Calculated properties

According to r²SCAN with spin–orbit coupling, electrons as charge carriers in beta-lanthanum scandium borate [R32] (remark: The electrons are so heavy that they may hop rather than move in bands, which the calculation assumes) has a Seebeck coefficient at 300 K (doping 1e+18 per cm³) of -836 μV/K, a Seebeck coefficient at 300 K (doping 1e+19 per cm³) of -638 μV/K, a Seebeck coefficient at 300 K (doping 1e+20 per cm³) of -440 μV/K and a Seebeck coefficient at 300 K (doping 1e+21 per cm³) of -242 μV/K.

At the r²SCAN with spin–orbit coupling level, mobile holes (h⁺) in SrAgAs [P6₃/mmc] (remark: The undoped crystal's own electrons and holes change the coefficient by 10 μV/K or more up to 10¹⁸ per cm³ at 300 K, up to 10¹⁹ at 600 K and up to 10¹⁹ at 900 K, and the second set's often at heavier doping and lower temperature too. Those values, of which some even have their sign reversed, hang on the gap, and on giving electrons and holes the same relaxation time. r2SCAN usually makes a gap too narrow. HSE06 gives these bands a gap of 0.32 eV) shows a Seebeck coefficient at 300 K (doping 1e+18 per cm³) of 184 μV/K, a Seebeck coefficient at 300 K (doping 1e+19 per cm³) of 152 μV/K and a Seebeck coefficient at 300 K (doping 1e+20 per cm³) of 56 μV/K.

According to r²SCAN with spin–orbit coupling, mobile holes (h⁺) in ZnGaPS [R3m] has a Seebeck coefficient at 300 K (doping 1e+18 per cm³) of 480 μV/K, a Seebeck coefficient at 300 K (doping 1e+19 per cm³) of 292 μV/K, a Seebeck coefficient at 300 K (doping 1e+20 per cm³) of 134 μV/K and a Seebeck coefficient at 300 K (doping 1e+21 per cm³) of 45 μV/K.

According to HSE06 with spin–orbit coupling, electrons as charge carriers in SrAgSeF [P4/nmm] has a Seebeck coefficient at 300 K (doping 1e+18 per cm³) of -338 μV/K, a Seebeck coefficient at 300 K (doping 1e+19 per cm³) of -156 μV/K and a Seebeck coefficient at 300 K (doping 1e+20 per cm³) of -44 μV/K.

According to r²SCAN with spin–orbit coupling, electrons in WO3 [P212121] has a Seebeck coefficient at 300 K (doping 1e+18 per cm³) of -559 μV/K, a Seebeck coefficient at 300 K (doping 1e+19 per cm³) of -365 μV/K, a Seebeck coefficient at 300 K (doping 1e+20 per cm³) of -188 μV/K and a Seebeck coefficient at 300 K (doping 1e+21 per cm³) of -43 μV/K.

According to r²SCAN with spin–orbit coupling, electrons as charge carriers in HoNiSb [F4̄3m] (remark: The undoped crystal's own electrons and holes change the coefficient by 10 μV/K or more up to 10¹⁹ per cm³ at 600 K and up to 10²⁰ at 900 K, and the second set's often at heavier doping and lower temperature too. Those values, of which some even have their sign reversed, hang on the gap, and on giving electrons and holes the same relaxation time. In the DFT code and without spin-orbit coupling, HSE06 gives these bands a gap of 0.44 eV) has a Seebeck coefficient at 300 K (doping 1e+18 per cm³) of -609 μV/K, a Seebeck coefficient at 300 K (doping 1e+19 per cm³) of -413 μV/K, a Seebeck coefficient at 300 K (doping 1e+20 per cm³) of -218 μV/K and a Seebeck coefficient at 300 K (doping 1e+21 per cm³) of -61 μV/K.

According to r²SCAN with spin–orbit coupling, electrons as charge carriers in MgTiF₆ (magnesium hexafluorotitanate) [R3̄] (remark: The electrons are so heavy that they may hop rather than move in bands, which the calculation assumes) has a Seebeck coefficient at 300 K (doping 1e+18 per cm³) of -902 μV/K, a Seebeck coefficient at 300 K (doping 1e+19 per cm³) of -703 μV/K, a Seebeck coefficient at 300 K (doping 1e+20 per cm³) of -505 μV/K and a Seebeck coefficient at 300 K (doping 1e+21 per cm³) of -306 μV/K.

According to HSE06 with spin–orbit coupling, mobile holes (h⁺) in Ba₂MgBi₂ [Cmc2₁] has a Seebeck coefficient at 300 K (doping 1e+18 per cm³) of 375 μV/K, a Seebeck coefficient at 300 K (doping 1e+19 per cm³) of 205 μV/K, a Seebeck coefficient at 300 K (doping 1e+20 per cm³) of 92 μV/K and a Seebeck coefficient at 300 K (doping 1e+21 per cm³) of 15 μV/K.

According to r²SCAN with spin–orbit coupling, electrons as charge carriers in Li₈N₂Te [I4₁md] has a Seebeck coefficient at 300 K (doping 1e+18 per cm³) of -595 μV/K, a Seebeck coefficient at 300 K (doping 1e+19 per cm³) of -397 μV/K, a Seebeck coefficient at 300 K (doping 1e+20 per cm³) of -206 μV/K and a Seebeck coefficient at 300 K (doping 1e+21 per cm³) of -63 μV/K.

According to r²SCAN with spin–orbit coupling, mobile holes (h⁺) in CuNbF₆ [Fm3̄m] (remark: The undoped crystal's own electrons and holes change the coefficient by 10 μV/K or more up to 10¹⁹ per cm³ at 600 K and up to 10²⁰ at 900 K, and the second set's often at heavier doping and lower temperature too. Those values hang on the gap, and on giving electrons and holes the same relaxation time. r2SCAN usually makes a gap too narrow. HSE06 gives these bands a gap of 1.89 eV) has a Seebeck coefficient at 300 K (doping 1e+18 per cm³) of 845 μV/K, a Seebeck coefficient at 300 K (doping 1e+19 per cm³) of 647 μV/K, a Seebeck coefficient at 300 K (doping 1e+20 per cm³) of 448 μV/K and a Seebeck coefficient at 300 K (doping 1e+21 per cm³) of 249 μV/K.

According to r²SCAN with spin–orbit coupling, mobile holes (h⁺) in Ag₂HgGeSe₂S₂ [Fmm2] (remark: The undoped crystal's own electrons and holes change the coefficient by 10 μV/K or more up to 10¹⁸ per cm³ at 300 K, up to 10¹⁹ at 600 K and up to 10²⁰ at 900 K, and the second set's often at heavier doping and lower temperature too. Those values, of which some even have their sign reversed, hang on the gap, and on giving electrons and holes the same relaxation time. r2SCAN usually makes a gap too narrow. HSE06 gives these bands a gap of 0.82 eV) has a Seebeck coefficient at 300 K (doping 1e+18 per cm³) of 545 μV/K, a Seebeck coefficient at 300 K (doping 1e+19 per cm³) of 388 μV/K, a Seebeck coefficient at 300 K (doping 1e+20 per cm³) of 213 μV/K and a Seebeck coefficient at 300 K (doping 1e+21 per cm³) of 79 μV/K.

At the r²SCAN with spin–orbit coupling level, holes in B2 ZrRu [Pm-3m] (remark: The undoped crystal's own electrons and holes change the coefficient by 10 μV/K or more up to 10²¹ per cm³ at 300 K, up to 10²¹ at 600 K and up to 10²¹ at 900 K, and the second set's often at heavier doping and lower temperature too. Those values hang on the overlap, and on giving electrons and holes the same relaxation time. HSE06 gives these bands no gap) shows a Seebeck coefficient at 300 K (doping 1e+18 per cm³) of 4 μV/K, a Seebeck coefficient at 300 K (doping 1e+19 per cm³) of 4 μV/K, a Seebeck coefficient at 300 K (doping 1e+20 per cm³) of 4 μV/K and a Seebeck coefficient at 300 K (doping 1e+21 per cm³) of 4 μV/K.

At the HSE06 with spin–orbit coupling level, holes in GaS2 [P-1] shows a Seebeck coefficient at 300 K (doping 1e+18 per cm³) of 695 μV/K, a Seebeck coefficient at 300 K (doping 1e+19 per cm³) of 497 μV/K, a Seebeck coefficient at 300 K (doping 1e+20 per cm³) of 302 μV/K and a Seebeck coefficient at 300 K (doping 1e+21 per cm³) of 124 μV/K.

At the r²SCAN with spin–orbit coupling level, mobile holes (h⁺) in MgTiIrGa [F4̄3m] (remark: The undoped crystal's own electrons and holes change the coefficient by 10 μV/K or more up to 10¹⁸ per cm³ at 900 K, and the second set's often at heavier doping and lower temperature too. Those values hang on the gap, and on giving electrons and holes the same relaxation time. HSE06 gives these bands a gap of 1.49 eV) shows a Seebeck coefficient at 300 K (doping 1e+18 per cm³) of 605 μV/K, a Seebeck coefficient at 300 K (doping 1e+19 per cm³) of 408 μV/K, a Seebeck coefficient at 300 K (doping 1e+20 per cm³) of 220 μV/K and a Seebeck coefficient at 300 K (doping 1e+21 per cm³) of 91 μV/K.

At the r²SCAN with spin–orbit coupling level, electrons as charge carriers in Ti₂GeO₆ [Ibam] shows a Seebeck coefficient at 300 K (doping 1e+18 per cm³) of -638 μV/K, a Seebeck coefficient at 300 K (doping 1e+19 per cm³) of -441 μV/K, a Seebeck coefficient at 300 K (doping 1e+20 per cm³) of -255 μV/K and a Seebeck coefficient at 300 K (doping 1e+21 per cm³) of -128 μV/K.

According to r²SCAN with spin–orbit coupling, mobile holes (h⁺) in ZrIrBi [F4̄3m] (remark: The undoped crystal's own electrons and holes change the coefficient by 10 μV/K or more up to 10¹⁸ per cm³ at 600 K and up to 10¹⁹ at 900 K, and the second set's often at heavier doping and lower temperature too. Those values, of which some even have their sign reversed, hang on the gap, and on giving electrons and holes the same relaxation time. HSE06 gives these bands a gap of 0.77 eV) has a Seebeck coefficient at 300 K (doping 1e+18 per cm³) of 484 μV/K, a Seebeck coefficient at 300 K (doping 1e+19 per cm³) of 289 μV/K, a Seebeck coefficient at 300 K (doping 1e+20 per cm³) of 121 μV/K and a Seebeck coefficient at 300 K (doping 1e+21 per cm³) of 60 μV/K.

According to HSE06 with spin–orbit coupling, electrons as charge carriers in CuGaTeSe [Cc] has a Seebeck coefficient at 300 K (doping 1e+18 per cm³) of -220 μV/K, a Seebeck coefficient at 300 K (doping 1e+19 per cm³) of -75 μV/K and a Seebeck coefficient at 300 K (doping 1e+20 per cm³) of -48 μV/K.

According to HSE06 with spin–orbit coupling, mobile holes (h⁺) in 3R-Lu₂CCl₂ has a Seebeck coefficient at 300 K (doping 1e+18 per cm³) of 701 μV/K, a Seebeck coefficient at 300 K (doping 1e+19 per cm³) of 503 μV/K, a Seebeck coefficient at 300 K (doping 1e+20 per cm³) of 310 μV/K and a Seebeck coefficient at 300 K (doping 1e+21 per cm³) of 152 μV/K.

According to r²SCAN with spin–orbit coupling, electrons as charge carriers in HfTiS₄ [P2/m] (remark: The undoped crystal's own electrons and holes change the coefficient by 10 μV/K or more up to 10¹⁹ per cm³ at 600 K and up to 10²⁰ at 900 K, and the second set's often at heavier doping and lower temperature too. Those values, of which some even have their sign reversed, hang on the gap, and on giving electrons and holes the same relaxation time. r2SCAN usually makes a gap too narrow. HSE06 gives these bands a gap of 1.08 eV) has a Seebeck coefficient at 300 K (doping 1e+18 per cm³) of -563 μV/K, a Seebeck coefficient at 300 K (doping 1e+19 per cm³) of -367 μV/K, a Seebeck coefficient at 300 K (doping 1e+20 per cm³) of -190 μV/K and a Seebeck coefficient at 300 K (doping 1e+21 per cm³) of -85 μV/K.

At the r²SCAN with spin–orbit coupling level, electrons as charge carriers in antifluorite rubidium selenide [Fm3̄m] shows a Seebeck coefficient at 300 K (doping 1e+18 per cm³) of -353 μV/K, a Seebeck coefficient at 300 K (doping 1e+19 per cm³) of -168 μV/K and a Seebeck coefficient at 300 K (doping 1e+20 per cm³) of -47 μV/K.

According to HSE06 with spin–orbit coupling, electrons as charge carriers in NaZn₄As₃ [R3̄m] has a Seebeck coefficient at 300 K (doping 1e+18 per cm³) of -526 μV/K, a Seebeck coefficient at 300 K (doping 1e+19 per cm³) of -329 μV/K, a Seebeck coefficient at 300 K (doping 1e+20 per cm³) of -145 μV/K and a Seebeck coefficient at 300 K (doping 1e+21 per cm³) of -31 μV/K.

At the HSE06 with spin–orbit coupling level, mobile holes (h⁺) in Ba₇In₂Se₆F₈ [C2/m] shows a Seebeck coefficient at 300 K (doping 1e+18 per cm³) of 538 μV/K, a Seebeck coefficient at 300 K (doping 1e+19 per cm³) of 340 μV/K, a Seebeck coefficient at 300 K (doping 1e+20 per cm³) of 146 μV/K and a Seebeck coefficient at 300 K (doping 1e+21 per cm³) of 55 μV/K.

According to HSE06 with spin–orbit coupling, electrons as charge carriers in paraelectric tin hypothiodiphosphate has a Seebeck coefficient at 300 K (doping 1e+18 per cm³) of -508 μV/K, a Seebeck coefficient at 300 K (doping 1e+19 per cm³) of -311 μV/K, a Seebeck coefficient at 300 K (doping 1e+20 per cm³) of -124 μV/K and a Seebeck coefficient at 300 K (doping 1e+21 per cm³) of -30 μV/K.

According to HSE06 with spin–orbit coupling, mobile holes (h⁺) in BaY₂MgO₅ [Immm] has a Seebeck coefficient at 300 K (doping 1e+18 per cm³) of 745 μV/K, a Seebeck coefficient at 300 K (doping 1e+19 per cm³) of 546 μV/K, a Seebeck coefficient at 300 K (doping 1e+20 per cm³) of 348 μV/K and a Seebeck coefficient at 300 K (doping 1e+21 per cm³) of 152 μV/K.